{"formula": "monoclinic AgCuCdSiS4", "sg": "No. 7", "xc": "r²SCAN", "mass per unit volume [g/cm3]": 4.42, "decomposition energy ΔEd (compound minus competing phases) [meV atom⁻¹]": -2, "cohesive energy of the solid [eV atom⁻¹]": 3.65}
{"formula": "zinc blende GaN", "sg": "No. 216", "measured": "density = 6.095 g/cm³ (zincblende); GaN (P63mc): cohesive energy = 4.56 eV per atom", "xc": "r²SCAN", "mass per unit volume [g/cm3]": 6.09, "decomposition energy ΔEd (compound minus competing phases) [meV atom⁻¹]": 7, "cohesive energy of the solid [eV atom⁻¹]": 4.43}
{"formula": "cotunnite HfO2", "sg": "No. 62", "measured": "HfO2 (phase not stated): cohesive energy = 7.815 eV per atom (heats of formation); HfO2 (tetragonal, P42/nmc): density = 10 g/cm³", "xc": "r²SCAN", "mass per unit volume [g/cm3]": 11.76, "decomposition energy ΔEd (compound minus competing phases) [meV atom⁻¹]": 116, "cohesive energy of the solid [eV atom⁻¹]": 7.70}
{"formula": "NpRuGa2", "sg": "P21/m", "xc": "r²SCAN", "mass per unit volume [g/cm3]": 10.95, "decomposition energy ΔEd (compound minus competing phases) [meV atom⁻¹]": -59, "cohesive energy of the solid [eV atom⁻¹]": 4.64, "DOS at the Fermi level [per eV per atom]": 0.57}
{"formula": "monoclinic Au2CdSn", "sg": "No. 6", "xc": "r²SCAN", "mass per unit volume [g/cm3]": 12.35, "cohesive energy of the solid [eV atom⁻¹]": 2.94, "DOS at the Fermi level [per eV per atom]": 0.32}
{"formula": "orthorhombic LaRuGa2", "sg": "No. 62", "xc": "r²SCAN+rVV10", "mass per unit volume [g/cm3]": 8.02, "decomposition energy ΔEd (compound minus competing phases) [meV atom⁻¹]": -22, "cohesive energy of the solid [eV atom⁻¹]": 4.89, "DOS at the Fermi level [per eV per atom]": 0.21}
{"formula": "TiNb4C4", "sg": "C2", "xc": "r²SCAN", "mass per unit volume [g/cm3]": 7.07, "cohesive energy of the solid [eV atom⁻¹]": 7.49, "DOS at the Fermi level [per eV per atom]": 0.365}
{"formula": "cubic NaLaOsH6", "sg": "No. 216", "xc": "r²SCAN", "mass per unit volume [g/cm3]": 6.05, "decomposition energy ΔEd (compound minus competing phases) [meV atom⁻¹]": -113, "cohesive energy of the solid [eV atom⁻¹]": 3.61}
{"formula": "β-Ni2As2O7", "sg": "C2/m", "xc": "r²SCAN", "mass per unit volume [g/cm3]": 4.97, "decomposition energy ΔEd (compound minus competing phases) [meV atom⁻¹]": 38, "cohesive energy of the solid [eV atom⁻¹]": 4.45}
{"formula": "olivine Mg2SiO4", "measured": "density = 3.22 g/cm³ (forsterite, theoretical density)", "xc": "GGA-PBEsol", "mass per unit volume [g/cm3]": 3.21, "decomposition energy ΔEd (compound minus competing phases) [meV atom⁻¹]": -25}
{"formula": "tetragonal Ag2HgSiS4", "sg": "No. 121", "xc": "r²SCAN", "mass per unit volume [g/cm3]": 5.31, "decomposition energy ΔEd (compound minus competing phases) [meV atom⁻¹]": 11, "cohesive energy of the solid [eV atom⁻¹]": 3.24}
{"formula": "monoclinic KCu3Te2", "sg": "No. 12", "xc": "r²SCAN+rVV10", "mass per unit volume [g/cm3]": 5.90, "decomposition energy ΔEd (compound minus competing phases) [meV atom⁻¹]": 25, "cohesive energy of the solid [eV atom⁻¹]": 3.44}
{"formula": "hexagonal NdPdSb", "sg": "No. 194", "xc": "r²SCAN", "mass per unit volume [g/cm3]": 8.44, "decomposition energy ΔEd (compound minus competing phases) [meV atom⁻¹]": 37, "DOS at the Fermi level [per eV per atom]": 0.33}
{"formula": "hexagonal Ta2InC", "sg": "No. 194", "xc": "r²SCAN", "mass per unit volume [g/cm3]": 13.07, "cohesive energy of the solid [eV atom⁻¹]": 6.95, "DOS at the Fermi level [per eV per atom]": 0.398}
{"formula": "Rb2GeTeO6", "sg": "R3", "xc": "r²SCAN", "mass per unit volume [g/cm3]": 5.01, "decomposition energy ΔEd (compound minus competing phases) [meV atom⁻¹]": 29, "cohesive energy of the solid [eV atom⁻¹]": 4.07}
{"formula": "SrAg2GeSe4", "sg": "I222", "xc": "r²SCAN+rVV10", "mass per unit volume [g/cm3]": 5.72, "decomposition energy ΔEd (compound minus competing phases) [meV atom⁻¹]": -7, "cohesive energy of the solid [eV atom⁻¹]": 3.68}